First-principles data

When the point defect Bi_Cu in Ba₂CuO₃ in Immm, #71 (20% Bi doping) is calculated with SOGGA (remark: doubtful: the cells may differ in a second way, such as a distortion that only some of them made, so their differences needn't come from the stated change), the density of electronic states g(E) within roughly 0.4 eV on either side of the Fermi level is 0.196 states/eV per atom.